{"compound": "C9H20N2O4", "space_group": "Cmc2_1, orthorhombic", "method": "r²SCAN+rVV10", "average Bader volume of C [Å³]": 8.1, "average Bader volume of H [Å³]": 5.8, "average Bader volume of O [Å³]": 16.3, "average Bader volume of N [Å³]": 7.8}
{"compound": "Sr2ZnPtO6", "space_group": "P21/c", "method": "r2SCAN", "Vzz(Sr) [×10²¹ V/m²]": -3.63, "ηQ(Sr)": 0.82, "magnitude of e²qQ/h at the Sr site [MHz]": 26.7, "highest-frequency Sr NQR line [MHz]": 4.21, "Vzz(Zn) [×10²¹ V/m²]": 0.25, "ηQ(Zn)": 0.39}
{"compound": "spinel HgCr2O4", "method": "r²SCAN+U", "Bader partial charge averaged over Hg sites [e]": 1.03, "Bader partial charge averaged over Cr sites [e]": 1.86, "Bader partial charge averaged over O sites [e]": -1.19}
{"compound": "NaLi3Ti2O6", "space_group": "C2/m, monoclinic", "method": "r²SCAN shifted to the HSE06 gap", "photon energy at which the direct absorption coefficient reaches 1 μm⁻¹ [eV]": 5.09, "computed optical absorption onset relative to Eg [eV]": 0.30, "photon energy at which the direct absorption coefficient reaches 10 μm⁻¹ [eV]": 5.17, "α_direct at λ = 589 nm [per μm]": 0.00, "maximum theoretical PV efficiency for a 0.5-micrometer-thick absorber (direct absorption only) [%]": 0.0}